Calculated properties

We ran LAK on r2SCAN geometries on an In atom (bonded to 6 O; 2.65 Å from the defect) at interstitial H (charge -1; as a hydroxyl; nearest metals Zn at 2.6 Å, In at 2.7 Å, In at 2.7 Å, In at 2.7 Å and In at 2.9 Å) in a-InGaZnO4 (cooling rate 270 K/ps) (remark: such values missed their lab check, which had only other elements; a learned potential made the glass; it may ionize in a larger cell; metals trap two of the electrons, and in HSE06 such forms are almost never as stable as charge +1) and found that its QCC C_Q for In-115 is -152 MHz.